DFT results

With DFT-HSE06, we obtain for the (10-10) surface of GdCuCd (P-62m) (19.2 Å film) an electronic DOS in a window of about ±0.2 eV centered on the Fermi energy of 0.588 states/eV per atom, a spin polarisation in the vicinity of the Fermi level of 27.02 % and a maximum local spin moment of 7.408 Bohr magnetons.

Calculations on a Ba2Au2Sn(010) slab (Immm) (12.8 Å thick film) with DFT-HSE06 yield an electronic DOS in a window of about ±0.2 eV centered on the Fermi energy of 0.311 states/eV per atom.

Calculations on a RuIr8(110) slab (I4/mmm) (11.5 Å thick film) with DFT-PBEsol yield an electronic DOS in a window of about ±0.2 eV centered on the Fermi energy of 0.980 states/eV per atom.

With DFT-HSE06, we obtain for MoPt5 (P-62m) an electronic DOS in a window of about ±0.2 eV centered on the Fermi energy of 0.879 states/eV per atom.